orthorhombic Sc3HfN4 [No. 65], -3% [001] uniaxial strain, lateral dimensions fixed by DFT (r2SCAN) -> mean distance to the nearest neighbour 2.215 Å, shortest distance from N to its first shell of neighbours 2.200 Å, longest distance from N to its first shell of neighbours 2.283 Å
SrCaMgIn7 [P-4m2] by DFT (r2SCAN) -> mean distance to the nearest neighbour 3.007 Å, lattice constant a 4.744 Å, lattice constant c 24.90 Å, mean distance from the In site to its first shell of neighbours 2.915 Å
tetragonal Zn2ScPN4 [No. 82], lattice fixed to that of Zn2GaPN4 by DFT (PBEsol) -> mean distance to the nearest neighbour 1.776 Å, mean distance from the Sc site to its 4 nearest neighbours 2.024 Å
orthorhombic KNi2Sb2P2 [No. 71], under +3% shear between [010] and [001] by DFT (r2SCAN) -> mean distance to the nearest neighbour 2.463 Å, shortest distance from Sb to its first shell of neighbours 2.508 Å, longest distance from Sb to its first shell of neighbours 2.601 Å
tetragonal Cd7STe6 [No. 119], lattice fixed to that of Hg7STe6 by DFT (r2SCAN) -> mean distance to the nearest neighbour 2.796 Å, mean distance from the Cd site to its 4 nearest neighbours 2.811 Å
Mn3Fe3PtCo [P4mm], +1.5% biaxial strain in the (001) plane, other dimensions held by DFT (PBEsol) (remark: doubtful) -> mean distance to the nearest neighbour 2.456 Å, shortest distance from Fe to its first shell of neighbours 2.457 Å, longest distance from Fe to its first shell of neighbours 2.605 Å
orthorhombic Cr3Zn [No. 65], lattice fixed to that of Cr3Cu by DFT (r2SCAN) -> mean distance to the nearest neighbour 2.419 Å, mean distance from the Zn site to its 14 nearest neighbours 2.653 Å
MgCu2O3 [Pmmn], +1% uniaxial strain along [100], other dimensions held by DFT (r2SCAN) -> mean distance to the nearest neighbour 1.935 Å, shortest distance from Cu to its first shell of neighbours 1.901 Å, longest distance from Cu to its first shell of neighbours 2.041 Å